Computed values

Calculations on Ba4AgAuO4F2 [C2/m, no. 12] with HSE yield a mean Au–neighbor distance (2 nearest neighbors) of 1.999 Å and a mean Ag–neighbor distance (2 nearest neighbors) of 2.034 Å.

With r²SCAN, we obtain for Ca2AgAu3Si2S8 [P2, no. 3] a mean Au–neighbor distance (2 nearest neighbors) of 2.330 Å and a mean Ag–neighbor distance (2 nearest neighbors) of 2.406 Å.